Calculated properties

Compound & Space group & System & Method & Remark & Result \\
\hline
PbHf₂₄Ge₇O₆₄ & P-42m & - & r²SCAN & - & energy of formation -3.26 eV/atom \\
zirconium digermanide (ZrGe₂) & Cmcm & (131) facet, sites: 2 & RPA, on RPBE's structures & - & adsorption energy of CO in the RPA -0.90 eV \\
Tl₂₄Zn₇GeCl₄₀ & I-4m2 & (100) facet & r²SCAN & perhaps lowered by a distortion & surface energy 0.17 J/m2 \\
Pt₃Ge₂ & Cmcm & (100) facet & GGA-PBEsol & - & surface energy 1.25 J/m2 \\